Crystal; Symmetry; Case; Theory; Remark; Result
Ag3P11; No. 8; -; r2SCAN; doubtful: the result may have an error that comes from the set-up or the analysis; longest distance from P to its first shell of neighbours 2.563 Å
wurtzite-derived Zn2PN3; -; -1.2% uniaxial strain along [100]; HSE06; -; "longest distance from P to its first shell of neighbours 1.713 Å; mean transverse strain 0.297 %"
In2Ga2P3As; No. 6; -0.75% biaxial strain in the (001) plane; r2SCAN; -; "longest distance from P to its first shell of neighbours 2.560 Å; strain normal to the (001) plane 0.401 %"
B4NP2As; No. 25; at 3 GPa; r2SCAN+D3(BJ); -; "longest distance from P to its first shell of neighbours 2.005 Å; change in volume -8.392 %"